Computed values

1. La2Pd4ZnAs3 [P-4m2]: DFT (r2SCAN) Vzz(La) -3.13 ×10²¹ V/m², ηQ(La) 0.54, La quadrupolar coupling constant CQ (absolute value) 15.6 MHz, highest-frequency La NQR line 3.24 MHz, Vzz(Zn) -0.27 ×10²¹ V/m², ηQ(Zn) 0.00
2. HoLu2N3 [No. 164]: r²SCAN shifted to the HSE06 gap (remark: 4f levels left out) computed offset of the absorption onset above the band gap 0.64 eV, lowest photon energy with direct absorption coefficient α_dir ≥ 10 μm⁻¹ 1.59 eV, direct-transition absorption coefficient α(589 nm) 21 per μm, ideal solar conversion efficiency of a 0.5 micron thick PV cell without phonon-assisted absorption 14.8 %
3. FeCo3 [P4/nmm]: DFT (r2SCAN) D(EF) 0.70 per eV per atom
4. Sr3AsN [Pm-3m]: r²SCAN with spin–orbit coupling valence-band ΔSO 0.026 eV, valence-band spin-splitting energy 0.00 meV, spin-splitting parameter α of the valence band 0.00 eV Å, conduction-band spin splitting 0.00 meV, conduction-band spin-splitting coefficient α 0.00 eV Å
5. Ba2Sb2O5 [No. 62]: DFT (r2SCAN) atomic volume 20.9 Å3/atom
6. SrCuGa3 [No. 63]: DFT (r2SCAN) optical dielectric constant (real part, 633 nm) -12, imaginary part of the dielectric constant at a wavelength of 633 nm 16
7. CaFeSi4O10 [P4/ncc]: r²SCAN+U shifted to the HSE06 gap lowest photon energy with direct absorption coefficient α_dir ≥ 1 μm⁻¹ 5.14 eV, computed offset of the absorption onset above the band gap 0.83 eV, lowest photon energy with direct absorption coefficient α_dir ≥ 10 μm⁻¹ 6.57 eV, direct-transition absorption coefficient α(589 nm) 0.00 per μm, ideal solar conversion efficiency of a 0.5 micron thick PV cell without phonon-assisted absorption 0.0 %
8. CaMoRuP2 [No. 119]: DFT (r2SCAN) mean imaginary part of the interband dielectric function from 800 to 2500 nm 26
9. Zn2SnSb2 [No. 108]: r²SCAN+rVV10 minimum Zn–Sb interatomic distance 2.60 Å, minimum Sn–Sb interatomic distance 3.16 Å
10. K2SrAsS4 [No. 1]: r²SCAN+rVV10 shifted to the HSE06 gap computed offset of the absorption onset above the band gap 0.06 eV, lowest photon energy with direct absorption coefficient α_dir ≥ 10 μm⁻¹ 3.64 eV, direct-transition absorption coefficient α(589 nm) 0.00 per μm, ideal solar conversion efficiency of a 0.5 micron thick PV cell without phonon-assisted absorption 8.5 %
11. V6Cr5Ge [No. 71]: DFT (r2SCAN) Drude plasma frequency 3.17 eV, rms band velocity at the Fermi level 2.59 ×10⁵ m/s, interconnect figure of merit ρλ 13.6 ×10⁻¹⁶ Ω m², minimum plasma energy ħω_p 2.89 eV, maximum plasma frequency 3.67 eV, ρ0λ along the best axis 9.98 ×10⁻¹⁶ Ω m²
12. Na3La9O3(BO3)8 [No. 189]: DFT (r2SCAN) computed direct gap Eg^dir 4.54 eV